DFT results

Compound, Symmetry, Method, Formation enthalpy [eV atom⁻¹]
Be2Y2SiO7, #4, r2SCAN, -3.39
ZnCd2TeO6, #14, r2SCAN, -1.35
Tb2Al3C3H2, #160, r2SCAN, -0.49
Pa3Sb4, #220, PBE, -0.54